First-principles data

Within r2SCAN meta-GGA, Ca5Au4Ge (P4/mmm) is found to have a reflectance at 450 nm of 44 %, a reflectance at 550 nm of 47 %, a reflectance at 633 nm of 76 % and a reflectance at 650 nm of 78 %. KPuVO5 (potassium plutonium vanadium oxide) (C2/c, monoclinic) was studied in r2SCAN meta-GGA, where its magnetic polarization J equals 0.35 T. Within r2SCAN meta-GGA, Y8As3NSe4 (R-3m, rhombohedral) is found to have a mean Bader charge on yttrium atoms of 1.77 e, a mean Bader charge on arsenic atoms of -1.98 e, a mean Bader charge on nitrogen atoms of -2.08 e and a mean Bader charge on selenium atoms of -1.53 e. Within r²SCAN with spin–orbit coupling, PbScInCl6 (lead scandium indium chloride) (P312, trigonal) is found to have an electronic band gap at the r2SCAN+SOC level of 2.84 eV.